First-principles data

| formula | symmetry | theory | result |
|---|---|---|---|
| Tl3SnF5 | Cmcm | r2SCAN | magnetic moment 0.00 μB/atom |
| U$_4$As$_3$N$_4$ | Amm2 | r2SCAN | density 10.61 g cm⁻³; formation energy ΔE$_{cp}$ relative to the most competing phases -22 meV/atom; cohesive energy of the solid 5.96 eV per atom; D(E$_F$) 0.51 per eV per atom |